Formula, Space group, System, Method, Remark, Calculated bandgap [eV]
MgAg₃Ga₃ intermetallic, R3̄, "(101̄1) slab, thickness t = 12.2 Å", HSE06, -, 0.00
In₃Ga₃STe₅, Cm, "2D slab, 1L", HSE06+D3(BJ), -, 1.87
Mo₂AlSiGe₂, Amm2, -, vdW-DF3-opt2, -, 0.00
Sc₂SiTe, R3̄m, -, vdW-DF3-opt1, -, 0.00
barium gold tin sulfide (BaAu₂SnS₄), I222, -, GW (G₀W₀@r2SCAN), -, 2.09
Au₄AgSn intermetallic, C2/m, -, HISS, -, 0.00
RhAu3Cu4, C2/m, "(100) surface, 10.0 Å film", r2SCAN+SOC, -, 0.00
Be₂SnGeP₄, I4̄, "(100) slab, thickness t = 5.3 Å", HSE06, "doubtful: the cells may differ in a second way, such as a distortion that only some of them made, so their differences needn't come from the stated change", 0.75
TlCO₂H, -, "(001) surface slab, ca. 9 Å thick, outermost oxygen exchanged for selenium", HISS, -, 3.09
indium bismuthide (InBi), P4/nmm, "(100) slab, thickness t = 4.9 Å", PBEsol, -, 0.00
Y₇Ni₂TeSe, Imm2, -, HISS, -, 0.00
ScAuAg intermetallic, P4/mmm, "(110) slab, thickness t = 7.4 Å", PBEsol, -, 0.00
nickel gallium antimonide (Ni₈Ga₂Sb), -, "(001) surface slab, roughly 11 angstroms thick, using the ordered phase's crystallographic axes, outermost nickel atoms replaced by ruthenium", HSE06, -, 0.00
In2GaAl2As5, C2, "(100) surface, 18.5 Å film", PBEsol, -, 0.91
dysprosium titanium germanide (DyTiGe), -, "(001) surface slab, ca. 8 Å thick, outermost dysprosium exchanged for lutetium", PBEsol, -, 0.00
TiW intermetallic, Cmme, "(110) slab, thickness t = 6.4 Å", r2SCAN, -, 0.00